With HSE06 ΔSCF on r2SCAN geometries, we obtain for an amorphous oxide with a metal composition of In:Ga:Zn = 1:3:6 (melt-quench model no. 7, without defects) (remark: such values missed their lab check; a learned potential made the glass) a shift of the mean ΔBE (O 1s − In 3d) from its value in crystalline In2O3 of 0.30 eV, a change in the average O 1s − Ga 2p binding energy difference relative to crystalline β-Ga2O3 of -0.15 eV and a shift of the mean ΔBE (O 1s − Zn 2p) from its value in crystalline ZnO of -0.24 eV.
With r2SCAN ΔSCF, we obtain for an amorphous oxide with a metal composition of In:Ga:Zn = 2:1:3 (melt-quench model no. 6, without defects) (remark: such values missed their lab check; a learned potential made the glass) a shift of the mean ΔBE (O 1s − In 3d) from its value in crystalline In2O3 of 0.10 eV, a change in the average O 1s − Ga 2p binding energy difference relative to crystalline β-Ga2O3 of -0.50 eV and a shift of the mean ΔBE (O 1s − Zn 2p) from its value in crystalline ZnO of -0.45 eV.